Calculated properties

* indium vacancy near the Al$_{2}$O$_{3}$/In$_{0.5}$Ga$_{0.5}$As(110) interface, depth 7.0 Å in In$_{0.5}$Ga$_{0.5}$As from interface 2, the lower (110) In$_{0.5}$Ga$_{0.5}$As face in contact with Al$_{2}$O$_{3}$, bonded to 4 As: HISS (remark: one site in one model; the same calculation in HSE06 missed its lab check) transition level above valence band of In0.5Ga0.5As (-2/-3) 0.75 eV